Computed values

Crystal & Symmetry & System & Theory & Calculated band gap [eV] & experimental value \\
\hline
MgBe2P2 & P-3m1 & - & SCAN & 1.04 & - \\
tetragonal ordered In$_{0.2}$Ga$_{0.8}$As(100) & I-4m2 & 4.1 Å film & HISS+SOC & 2.25 & In0.2Ga0.8As (alloy, F-43m): band gap 1.13 eV (film, 300 K, direct; epitaxial single crystal on (100) GaAs, n = 1e17-1e18 cm-3, electroreflectance) \\
monoclinic Ni$_8$Ir$_2$Fe(110) & C2/m & 3.4 Å film & HISS & 0.00 & - \\
monoclinic AlGa$_3$P$_2$NAs & Pm & - & rMS-RPBEl & 0.00 & - \\
triclinic Hg$_2$Cu$_4$Si$_2$Te$_7$S & P1 & - & r2SCAN0 & 1.92 & - \\
hexagonal CuAu$_2$Y$_3$Mg$_3$(10-10) & P-62m & 19.6 Å film & SCAN+rVV10 & 0.00 & - \\
tetragonal SnTi$_3$ & I4/mmm & - & WC & 0.00 & - \\
AgMgSr & - & (100) thin film, about 8 Å thick (on the ordered crystal's own axes) & HSE06 & 0.00 & - \\
rhombohedral HfNa$_2$I$_6$ & R-3 & nanosheet, 1 layer & evGW0@r2SCAN & 5.61 & - \\
orthorhombic ordered Si$_{0.5}$Ge$_{0.25}$Sn$_{0.25}$(100) & Ama2 & 10.0 Å film, hydrogen-capped & sX-LDA & 0.99 & - \\
tetragonal NbHfSc$_2$Ge$_2$ & P-4m2 & - & r2SCAN & 0.00 & - \\
radium oxide & - & (11-20) thin film, about 12 Å thick, with Sr for the outermost Ra & HSEsol+SOC & 2.43 & - \\